1. SnLi2MgTe4 [I-4], 2 GPa: DD-r2SCANH theoretical VBM–CBM gap 2.31 eV
2. RbHS [I4mm]: DFT-HSE06 theoretical VBM–CBM gap 3.89 eV
3. Ca4SeSF4 [C2/m]: HISS theoretical VBM–CBM gap 4.65 eV
4. Zn4SSe2Te [R3m]: DFT-r2SCAN theoretical VBM–CBM gap 0.00 eV
5. VK2Br3F [Immm], at the lattice parameters of K2VCl3F: DFT-r2SCAN theoretical VBM–CBM gap 1.13 eV
6. ordered Cd0.4Zn0.6O [Cm]: evGW@r2SCAN theoretical VBM–CBM gap 1.57 eV; vs measured: Cd0.4Zn0.6O (alloy, wurtzite, P63mc): optical gap = 2.95 eV (direct, electrodeposited polycrystalline film, optical transmission)
7. SnLu3C [Pm-3m], at the lattice parameters of Sc3SnC: LAK theoretical VBM–CBM gap 0.00 eV
8. Pd2LaBaSb2 [P-3m1]: DFT-HSE06 theoretical VBM–CBM gap 0.00 eV
9. bismuth bromide [C2/m]: DFT-HSE06 theoretical VBM–CBM gap 3.45 eV
10. Cu2TiGe [P4/mmm]: DFT-HSE06 theoretical VBM–CBM gap 0.00 eV
11. Y2Ge2O7 [C2/m]: AM05 theoretical VBM–CBM gap 4.18 eV
12. LaPtZnAl2 [I4mm]: r2SCAN-L theoretical VBM–CBM gap 0.00 eV
13. Fe2CrCSn [P4/mmm], uniaxial strain ε = +1.5% along [001]: DFT-HSE06 theoretical VBM–CBM gap 0.00 eV
14. RbZnGaBr6 [P312]: DFT-PBEsol theoretical VBM–CBM gap 2.51 eV
15. Sc2GaAlN4 [P4/mmm], +2.4% biaxial strain in the (001) plane: HLE16 theoretical VBM–CBM gap 0.85 eV
16. CsPS2 [R-3m]: DD-RSH-CAM theoretical VBM–CBM gap 1.07 eV
17. Rb4H2ClBr [P2/m], 6 GPa: DFT (LDA) theoretical VBM–CBM gap 3.24 eV
18. PdNa2H6 [Fm-3m], [001] axis strained by +3%, remaining dimensions unchanged: DFT-HSE06 theoretical VBM–CBM gap 3.80 eV
19. PtSSe [P-3m1]: HSE06+D3(BJ) (remark: doubtful: it relaxed to a cell whose proportions differ from the given one's by over 8%) theoretical VBM–CBM gap 0.00 eV
20. InGeTe2 [R-3m], +3% biaxial strain in the (0001) plane, other dimensions held: DFT-HSE06 theoretical VBM–CBM gap 0.00 eV
21. rocksalt barium selenide [Fm-3m]: DFT-HSE06 theoretical VBM–CBM gap 2.86 eV; vs measured: band gap = 3.42 eV (NaCl type, single crystal, 2 K, indirect, X conduction band to Gamma valence band)
22. Mo3SnS2Se6 [P3m1]: r2SCAN+D3(BJ) theoretical VBM–CBM gap 0.00 eV
23. YInNb2O8 [P2]: DFT-PBEsol theoretical VBM–CBM gap 3.23 eV
24. ordered In0.5Al0.5N [P3m1], (11-20)-plane biaxial strain: -1%: evGW0@r2SCAN theoretical VBM–CBM gap 2.23 eV; vs measured: In0.5Al0.5N (alloy, wurtzite, P63mc): optical gap = 2.56 eV (film, sputtered on sapphire, degenerate n-type 10^20-10^21 cm-3, Burstein-Moss shifted)